MACE-MPA-0 (machine-learned potential) run on Sr2MnBiO6 (#12) finished: Debye temperature ΘD from the average sound velocity = 356.6 K
r2SCAN meta-GGA run on Sr4Al3Ga3 (#38) finished: Debye temperature ΘD from the average sound velocity = 295.0 K
HSE06 hybrid DFT run on CsRbPdSe2 (#12) finished: Debye temperature ΘD from the average sound velocity = 162.4 K
r2SCAN meta-GGA run on MgCd2Sc6In3 (#12) finished: Debye temperature ΘD from the average sound velocity = 298.4 K
GGA-PBEsol run on RbMgSb (P4/nmm) finished: Debye temperature ΘD from the average sound velocity = 195.2 K
r2SCAN meta-GGA run on ZrAg4 (C2/m) finished: Debye temperature ΘD from the average sound velocity = 221.8 K
r2SCAN meta-GGA run on MgAg2GeSe4 (#82) finished: Debye temperature ΘD from the average sound velocity = 189.5 K
PET-MAD-S 1.6 (machine-learned potential) run on Ta5Re6Si (#65) finished: Debye temperature ΘD from the average sound velocity = 331.4 K
GGA-PBEsol run on HfRhZn2 (#35) finished: Debye temperature ΘD from the average sound velocity = 266.1 K
GGA-PBEsol run on CaMg2CdTe2Se2 (I4/mmm) finished: Debye temperature ΘD from the average sound velocity = 277.9 K
GGA-PBEsol run on Sc2In3GaN6 (#12) finished: Debye temperature ΘD from the average sound velocity = 585.4 K
PET-OMat-S (machine-learned potential) run on Cs2BaCd2S4 (#12) finished: Debye temperature ΘD from the average sound velocity = 161.4 K
r2SCAN meta-GGA run on CaLaAl2Si2 (#12) finished: Debye temperature ΘD from the average sound velocity = 435.8 K
GGA-PBEsol run on CsHSe (R3m) finished: Debye temperature ΘD from the average sound velocity = 99.38 K
GGA-PBEsol run on SrCF (#12) finished: Debye temperature ΘD from the average sound velocity = 249.7 K
r2SCAN meta-GGA run on Hf2ZrFe6Al3 (#71) (remark: doubtful) finished: Debye temperature ΘD from the average sound velocity = 327.2 K